First-principles data

Compound & Case & Method & Remark & Incident electron energy at maximum ionization cross section [eV] \\
\hline
gaseous SiMeEt & name: ethyl(methyl)silicon & binary-encounter-Bethe (BEB) theory on G0W0 levels//ωB97X-D3(BJ) & not checked against measurements & 64 \\
gaseous AsCl2(hmds) & name: (bis(trimethylsilyl)amino)dichloroarsine & binary-encounter-Bethe (BEB) theory on G0W0 levels//ωB97X-D3(BJ) & not checked against measurements & 68 \\
gaseous SiH2F(NsBu2) & name: (di-sec-butylamino)fluorosilane & binary-encounter-Bethe (BEB) theory on G0W0 levels//ωB97X-D3(BJ) & not checked against measurements & 76 \\
gaseous InMe(dmae) & name: (2-dimethylaminoethoxo)(methyl)indium & binary-encounter-Bethe (BEB) theory on G0W0 levels//ωB97X-D3(BJ) & not checked against measurements & 76 \\